Formula	Symmetry	lab value	Functional	Remark	Result
CuO7V2Zn	C2	-	r2SCAN and HSE06	-	largest thickness-shear coupling k² 1.6 %; maximum effective transverse piezoelectric stress constant of a clamped thin film 0.36 C/m2; maximum energy harvesting figure of merit 1.6 GPa
rhombohedral bismuth ferrite	R3c	piezoelectric coefficient d33 = 50 pC/N (approximate typical value)	PBEsol+U	signs depend on the cell's orientation	piezo coefficient d15 75.5 pC/N; piezo coefficient d22 25.4 pC/N; piezo coefficient d31 3.3 pC/N; piezo coefficient d33 15.8 pC/N